First-principles data

At the rev-vdW-DF2 level, Ru(CH2CHCH2)(CH2CHCH)(a) → Ru(CH2CHCH2)(a) + CH2CHCH(a) on the ruthenium (0001) surface shows a Ru-C bond length in the transition state (breaking bond) of 2.82 Å, a ν_imag of the transition state (magnitude, slab frozen) of 106 cm^-1, a q_ads(TS), net Bader charge of -0.48 e and a ZPVE correction to the forward barrier height of 0.02 eV.